Simulation summary

AsBa2P (No. 8) was studied in r²SCAN+rVV10, where its formation energy equals -1.23 eV atom⁻¹. BeCrSnF6 (P1) was studied in r²SCAN+U+rVV10, where its number of 2p electrons per fluorine atom in filled states equals 5.6 and its centre of gravity of the occupied F 2p states with respect to the top of the valence band equals -5.94 eV.